According to r2SCAN, a Zn atom (with a share of the trapped electrons; neighbours O at 1.96 and 1.98 Å; nearest metal Zn at 2.53 Å; 1.5 Å from the defect) at an O vacancy (charge 0; the missing O was bonded to 4 Zn; nearest metals Zn at 1.2 Å, Zn at 1.5 Å, Zn at 2.6 Å, Zn at 3.0 Å and Zn at 3.0 Å) in amorphous indium-zinc oxide (1:3 In:Zn) (remark: a learned potential made the glass; it may ionize in a larger cell; includes a lasting rearrangement of the glass) has an additional s electron count in the atom's sphere compared with its defect-free value of 0.13.
At the HSE06 level, the zirconium-zirconium pair (Zr_Hf–Zr_Hf) in monoclinic hafnia (space group No. 14) (total magnetic moment 0 μB for q = 0 and 1 μB for q = -1) shows an acceptor ionization energy (0/-) of 5.49 eV and an E_CBM - E(0/-) of 0.23 eV.
At the PBEsol on HSE06 geometries level, Mn on Ga's site next to interstitial Be in wurtzite GaN (space group P63mc) (charge +1, spin 5/2, about Cs symmetry, nucleus: Ga with 4 N at 1.90 to 1.96 Å, 3.0 Å from the atom with the most spin, mean of 2 alike) shows a ⁶⁹Ga nuclear quadrupole coupling eQV_zz/h of 8.70 MHz and a local spin population from Voronoi analysis of 0.018 electrons.
According to PBE0-D3(BJ)/SMD//B3LYP-D4 with 12 explicit outer waters, the reaction [Zr(H2PO4)(OH)(H2O)6]²⁺ + H3PO4 ⇌ [Zr(H2PO4)2(H2O)6]²⁺ + H2O in aqueous solution (ligand, in any protonation state: phosphate) (remark: not checked against measurements, and ωB97M-V/SMD's mean absolute error on binding constants is 2.5 log units) has a log K at 25 °C of 2.1.